{"formula": "BaPbO₂", "sg": "No. 123", "xc": "HISS", "min. optical phonon freq. at Γ (imag. as negative) [cm^-1]": -293.7}